Computed values

Formula, Symmetry, Case, Method, Remark, Result
unsupported 5-cation-layer Hf0.5Zr0.5O2 (-111) slab cleaved from the monoclinic P21/c phase, -, "Hf and Zr in alternate planes, with 2 H2O taken up on each face per 44 Å² cell", PBEsol on r²SCAN+rVV10 geometries, the same calculation in r2SCAN+rVV10 missed its lab check, "γ_surf (mean of both faces, relative to the crystal and free H2O at 0 K) 0.2 J m⁻²; mean H2O uptake energy per molecule, relative to the adsorbate-free film (negative if downhill) -1.315 eV"
amorphous SiO2 with 4.1 OH per nm², -, "reaction [C4H10O3P]* + Mo(cht)(CO)3 → [C4H10O3P]Mo(cht)(CO)2* + CO (Mo(cht)(CO)3 = tricarbonyl(cycloheptatriene)molybdenum) at a full inhibitor layer of butylphosphonic acid (bound by BuPO3H2 + OH* → PC4H10O3* + H2O; 3.4 per nm²), less one molecule per cell,, 1.45 nm² cell", ωB97M-V//r²SCAN+rVV10, not checked against measurements; an unconfirmed saddle; one patch of a glass that a learned potential made; the slab has a lower form, ETS relative to the separated reactants 0.50 eV; activation barrier from the adsorbed state 1.28 eV
gas-phase ion-pair formation e⁻ + MoCpH(CO) → MoH(CO)⁺ + Cp⁻ + e⁻, -, -, r²SCAN-D4//ωB97X-D3(BJ), not checked against measurements, thermochemical reaction threshold ΔE(0 K) 9.33 eV
titanium(III) nitride, Fm-3m, "Ag diffusing by the vacancy mechanism, on Ti's site, paired with a vacancy of Ti", r2SCAN, this method missed its lab check, Ea for diffusion at constant cv 3.34 eV